Computed values

Crystal	Space group	Method	Remark	Average DOS within approximately ±0.4 eV of the Fermi level [states/eV per atom]	Spin polarization ratio near the Fermi energy [%]	Largest atomic spin magnetic moment [Bohr magnetons]
Mn2Fe2Ni3	No. 107	PBEsol	doubtful	1.226	9.90	2.423